DFT results

DFT (PBE) run on Al4As3Sb in Cm, monoclinic (remark: doubtful: it includes the strain energy of another functional's geometry) finished: E_form = -0.4 eV atom⁻¹